PBE run on Ti3Ta3Al2C4 (P3m1) finished: enthalpy of formation = -0.75 eV atom⁻¹
PBEsol run on InBi (indium bismuthide) (Pmmn, No. 59), -1% biaxial strain in the (001) plane finished: cell parameter a = 5.494 angstrom, lattice parameter b = 6.139 angstrom, c = 3.401 angstrom, volumetric mass density = 9.376 g/cm3, average nearest-neighbor distance ⟨d_NN⟩ = 3.069 angstrom, shortest bond length from In to its first coordination sphere = 3.069 angstrom
GFN1-xTB (tight binding) run on B3 aluminium phosphide, +1% biaxial strain in the (110) plane, other dimensions held finished: energy difference ΔE with respect to the unstrained lattice = 2.096 meV/atom, avg. in-plane stress (+ = tension) = 1.527 GPa
PBE run on TaPtSe4 (P2/m, No. 10) (remark: doubtful: it includes the strain energy of another functional's geometry) finished: enthalpy of formation = -0.45 eV atom⁻¹